{"compound": "Ni5Ga2P", "space_group": "Cmmm", "system": "(010) surface, slab: large", "method": "BEEF-vdW, on RPBE's structures", "COOH adsorption energy (BEEF-vdW) [eV]": -0.45, "HCOO adsorption energy (BEEF-vdW) [eV]": -0.61, "COOH adsorption energy minus HCOO adsorption energy using the BEEF-vdW functional [eV]": 0.16}
{"compound": "NiPSe", "space_group": "P213", "system": "(100) face, slab: large", "method": "BEEF-vdW, on RPBE's structures", "COOH adsorption energy (BEEF-vdW) [eV]": -0.49, "HCOO adsorption energy (BEEF-vdW) [eV]": -0.72, "COOH adsorption energy minus HCOO adsorption energy using the BEEF-vdW functional [eV]": 0.24}